DFT results

Calculations on Ag3Cu3P2S8 (space group P1, triclinic) with r²SCAN yield a longitudinal e_max of 0.34 C/m², a maximum longitudinal piezoelectric coefficient d_33* of 5.0 pC/N, a max. shear d coefficient of 8.5 pC/N, a magnitude of the hydrostatic piezoelectric coefficient d_h of 0.5 pC/N, an effective g_33 along the optimum direction of 57.2 mV m/N and a maximum piezoelectric coupling k² for the thickness mode of 1.1 %.
With r2SCAN+rVV10 and PBEsol+U, we obtain for MnGa2Te3S (space group P1, triclinic) a longitudinal e_max of 0.10 C/m², a maximum longitudinal piezoelectric coefficient d_33* of 2.3 pC/N, a max. shear d coefficient of 4.9 pC/N, a magnitude of the hydrostatic piezoelectric coefficient d_h of 1.3 pC/N, an effective g_33 along the optimum direction of 22.9 mV m/N and a maximum piezoelectric coupling k² for the thickness mode of 0.1 %.
Calculations on AgZnPS4 (space group Pna2_1, orthorhombic) with r²SCAN yield a longitudinal e_max of 0.18 C/m², a maximum longitudinal piezoelectric coefficient d_33* of 3.2 pC/N, a max. shear d coefficient of 6.7 pC/N, a magnitude of the hydrostatic piezoelectric coefficient d_h of 0.9 pC/N, an effective g_33 along the optimum direction of 41.2 mV m/N and a maximum piezoelectric coupling k² for the thickness mode of 0.5 %.
With r2SCAN+rVV10 and r2SCAN, we obtain for POF (space group P21) a longitudinal e_max of 0.14 C/m², a maximum longitudinal piezoelectric coefficient d_33* of 12.0 pC/N, a max. shear d coefficient of 25.8 pC/N, a magnitude of the hydrostatic piezoelectric coefficient d_h of 0.4 pC/N, an effective g_33 along the optimum direction of 285 mV m/N and a maximum piezoelectric coupling k² for the thickness mode of 2.5 %.
With r2SCAN+U and HSE06, we obtain for MgSc2MoO6 (space group P1, triclinic) a longitudinal e_max of 0.69 C/m², a maximum longitudinal piezoelectric coefficient d_33* of 2.9 pC/N, a max. shear d coefficient of 4.6 pC/N, a magnitude of the hydrostatic piezoelectric coefficient d_h of 2.6 pC/N, an effective g_33 along the optimum direction of 19.1 mV m/N and a maximum piezoelectric coupling k² for the thickness mode of 1.3 %.
Calculations on Ba2MgP2 (space group Cmc21) with r2SCAN+rVV10 and r2SCAN yield a longitudinal e_max of 0.36 C/m², a maximum longitudinal piezoelectric coefficient d_33* of 11.0 pC/N, a max. shear d coefficient of 20.2 pC/N, a magnitude of the hydrostatic piezoelectric coefficient d_h of 0.3 pC/N, an effective g_33 along the optimum direction of 76.3 mV m/N and a maximum piezoelectric coupling k² for the thickness mode of 1.5 %.
Calculations on copper pyrovanadate (space group Fdd2, orthorhombic) with PBEsol+U yield a longitudinal e_max of 0.51 C/m², a maximum longitudinal piezoelectric coefficient d_33* of 6.7 pC/N, a max. shear d coefficient of 27.0 pC/N, a magnitude of the hydrostatic piezoelectric coefficient d_h of 2.6 pC/N, an effective g_33 along the optimum direction of 63.4 mV m/N and a maximum piezoelectric coupling k² for the thickness mode of 1.2 %.
With r²SCAN, we obtain for Na2Ca3Ta2O9 (space group R32, rhombohedral) a longitudinal e_max of 0.28 C/m², a maximum longitudinal piezoelectric coefficient d_33* of 2.9 pC/N, a max. shear d coefficient of 6.6 pC/N, a magnitude of the hydrostatic piezoelectric coefficient d_h of 0.0 pC/N, an effective g_33 along the optimum direction of 27.7 mV m/N and a maximum piezoelectric coupling k² for the thickness mode of 0.7 %.
Calculations on half-Heusler ScPdSb with r²SCAN yield a longitudinal e_max of 0.18 C/m², a maximum longitudinal piezoelectric coefficient d_33* of 1.5 pC/N, a max. shear d coefficient of 2.6 pC/N, a magnitude of the hydrostatic piezoelectric coefficient d_h of 0.0 pC/N, an effective g_33 along the optimum direction of 8.6 mV m/N and a maximum piezoelectric coupling k² for the thickness mode of 0.1 %.
Calculations on Sr4BiNTe (space group I4mm, tetragonal) with r2SCAN+rVV10 and r2SCAN yield a longitudinal e_max of 0.99 C/m², a maximum longitudinal piezoelectric coefficient d_33* of 22.9 pC/N, a max. shear d coefficient of 24.3 pC/N, a magnitude of the hydrostatic piezoelectric coefficient d_h of 1.5 pC/N, an effective g_33 along the optimum direction of 139 mV m/N and a maximum piezoelectric coupling k² for the thickness mode of 9.5 %.
With r2SCAN+rVV10 and r2SCAN, we obtain for ScSbSe3 (space group R3m, rhombohedral) a longitudinal e_max of 1.50 C/m², a maximum longitudinal piezoelectric coefficient d_33* of 20.5 pC/N, a max. shear d coefficient of 38.2 pC/N, a magnitude of the hydrostatic piezoelectric coefficient d_h of 19.4 pC/N, an effective g_33 along the optimum direction of 124 mV m/N and a maximum piezoelectric coupling k² for the thickness mode of 11.1 %.
With r2SCAN+rVV10 and r2SCAN, we obtain for AgCuZnSiTe4 (space group I-4, tetragonal) a longitudinal e_max of 0.04 C/m², a maximum longitudinal piezoelectric coefficient d_33* of 0.9 pC/N, a max. shear d coefficient of 2.4 pC/N, a magnitude of the hydrostatic piezoelectric coefficient d_h of 0.0 pC/N, an effective g_33 along the optimum direction of 7.6 mV m/N and a maximum piezoelectric coupling k² for the thickness mode of 0.0 %.
Calculations on ordered Mg0.5Hg0.5Te (space group I-42d, tetragonal) with r2SCAN+rVV10 and r2SCAN yield a longitudinal e_max of 0.12 C/m², a maximum longitudinal piezoelectric coefficient d_33* of 3.1 pC/N, a max. shear d coefficient of 6.0 pC/N, a magnitude of the hydrostatic piezoelectric coefficient d_h of 0.0 pC/N, an effective g_33 along the optimum direction of 27.4 mV m/N and a maximum piezoelectric coupling k² for the thickness mode of 0.2 %.
Calculations on zinc orthotellurate (space group R3, rhombohedral) with r²SCAN yield a longitudinal e_max of 0.85 C/m², a maximum longitudinal piezoelectric coefficient d_33* of 4.4 pC/N, a max. shear d coefficient of 8.9 pC/N, a magnitude of the hydrostatic piezoelectric coefficient d_h of 2.9 pC/N, an effective g_33 along the optimum direction of 37.6 mV m/N and a maximum piezoelectric coupling k² for the thickness mode of 1.5 %.
With r2SCAN+rVV10 and r2SCAN, we obtain for AgMgInSe3 (space group Cm, monoclinic) a longitudinal e_max of 0.29 C/m², a maximum longitudinal piezoelectric coefficient d_33* of 7.4 pC/N, a max. shear d coefficient of 12.7 pC/N, a magnitude of the hydrostatic piezoelectric coefficient d_h of 0.5 pC/N, an effective g_33 along the optimum direction of 92.1 mV m/N and a maximum piezoelectric coupling k² for the thickness mode of 1.4 %.
With r²SCAN, we obtain for half-Heusler titanium nickel tin a longitudinal e_max of 0.88 C/m², a maximum longitudinal piezoelectric coefficient d_33* of 6.0 pC/N, a max. shear d coefficient of 10.4 pC/N, a magnitude of the hydrostatic piezoelectric coefficient d_h of 0.0 pC/N, an effective g_33 along the optimum direction of 23.0 mV m/N and a maximum piezoelectric coupling k² for the thickness mode of 1.3 %.
With r²SCAN, we obtain for α-Na2S2 (space group P-62m) a longitudinal e_max of 0.06 C/m², a maximum longitudinal piezoelectric coefficient d_33* of 1.7 pC/N, a max. shear d coefficient of 3.5 pC/N, a magnitude of the hydrostatic piezoelectric coefficient d_h of 0.0 pC/N, an effective g_33 along the optimum direction of 36.2 mV m/N and a maximum piezoelectric coupling k² for the thickness mode of 0.1 %.
Calculations on Eu2GeSe4 (space group P2_1, monoclinic) with PBEsol+U yield a longitudinal e_max of 0.62 C/m², a maximum longitudinal piezoelectric coefficient d_33* of 13.6 pC/N, a max. shear d coefficient of 13.1 pC/N, a magnitude of the hydrostatic piezoelectric coefficient d_h of 9.4 pC/N, an effective g_33 along the optimum direction of 105 mV m/N and a maximum piezoelectric coupling k² for the thickness mode of 5.7 %.
Calculations on Ce3BeCrS7 (space group P6_3, hexagonal) with r2SCAN+U and PBEsol+U yield a longitudinal e_max of 1.21 C/m², a maximum longitudinal piezoelectric coefficient d_33* of 19.4 pC/N, a max. shear d coefficient of 20.0 pC/N, a magnitude of the hydrostatic piezoelectric coefficient d_h of 8.8 pC/N, an effective g_33 along the optimum direction of 101 mV m/N and a maximum piezoelectric coupling k² for the thickness mode of 9.3 %.
Calculations on ZnMnIn2O6 (space group R3, rhombohedral) with r2SCAN+U and HSE06 yield a longitudinal e_max of 2.19 C/m², a maximum longitudinal piezoelectric coefficient d_33* of 10.3 pC/N, a max. shear d coefficient of 15.2 pC/N, a magnitude of the hydrostatic piezoelectric coefficient d_h of 10.6 pC/N, an effective g_33 along the optimum direction of 59.1 mV m/N and a maximum piezoelectric coupling k² for the thickness mode of 11.4 %.
Calculations on Bi2OSe2 (space group Cmc2_1, orthorhombic) with r2SCAN+rVV10 and r2SCAN yield a longitudinal e_max of 1.52 C/m², a maximum longitudinal piezoelectric coefficient d_33* of 42.7 pC/N, a max. shear d coefficient of 53.8 pC/N, a magnitude of the hydrostatic piezoelectric coefficient d_h of 18.6 pC/N, an effective g_33 along the optimum direction of 134 mV m/N and a maximum piezoelectric coupling k² for the thickness mode of 10.2 %.
Calculations on NiAlW2O8 (space group P1, triclinic) with r2SCAN+U and HSE06 yield a longitudinal e_max of 1.09 C/m², a maximum longitudinal piezoelectric coefficient d_33* of 5.1 pC/N, a max. shear d coefficient of 9.9 pC/N, a magnitude of the hydrostatic piezoelectric coefficient d_h of 2.1 pC/N, an effective g_33 along the optimum direction of 39.8 mV m/N and a maximum piezoelectric coupling k² for the thickness mode of 3.1 %.
With r²SCAN, we obtain for ordered Ga0.875Al0.125As (space group F-43m, cubic) a longitudinal e_max of 0.26 C/m², a maximum longitudinal piezoelectric coefficient d_33* of 2.1 pC/N, a max. shear d coefficient of 3.7 pC/N, a magnitude of the hydrostatic piezoelectric coefficient d_h of 0.0 pC/N, an effective g_33 along the optimum direction of 18.4 mV m/N and a maximum piezoelectric coupling k² for the thickness mode of 0.4 %.
With PBEsol+U, we obtain for FeRhNbO6 (space group P4_2nm, tetragonal) a longitudinal e_max of 1.27 C/m², a maximum longitudinal piezoelectric coefficient d_33* of 5.5 pC/N, a max. shear d coefficient of 12.4 pC/N, a magnitude of the hydrostatic piezoelectric coefficient d_h of 3.8 pC/N, an effective g_33 along the optimum direction of 10.9 mV m/N and a maximum piezoelectric coupling k² for the thickness mode of 1.0 %.